We ran one-shot HSE06 on r2SCAN+rVV10 orbitals and geometries on a free-standing (011) slab of polar orthorhombic (Pca21) ZrO2 with 8 cation layers (spontaneous polarization along c, positive termination takes up 1 OH⁻ and negative termination 1 H⁺, both per 38 Å²) (remark: not checked against measurements; the bare film is only metastable) and found that its total-energy change per pair of compensating surface charges, relative to the bare film, with H2O consumed (negative if favored) is -2.449 eV.

When a slab model of the tetragonal HfO2 (001) surface (P42/nmc, free-standing, 6 cation layers) (indexing cell: 3.6 × 3.6 × 5.2 Å, surface substitution: 3 O by 2 N, substitutions per face: 1 per 25 Å² cell) is calculated with PBEsol on r2SCAN+rVV10 geometries (remark: not checked against measurements; the film left that phase as it relaxed, and what it became depends on the search; the bare film is only metastable), the ΔE_rxn for the bare film reacting with NH3 to release H2O, per 3 O exchanged for 2 N (negative = exothermic) is 4.618 eV.

We ran r2SCAN on r2SCAN+rVV10 geometries on a free-standing (011) slab of polar orthorhombic (Pca21) Hf0.5Zr0.5O2 with 4 cation layers ([001] polar axis, Hf and Zr on alternating atomic planes, adsorption of 3 H2O per face plus transfer of 1 H⁺ from the positive to the negative face in each 37 Å² cell) (remark: not checked against measurements; the bare film is only metastable) and found that its ΔE per cell for H2O uptake by the bare film (ΔE < 0 is favorable) is -9.125 eV.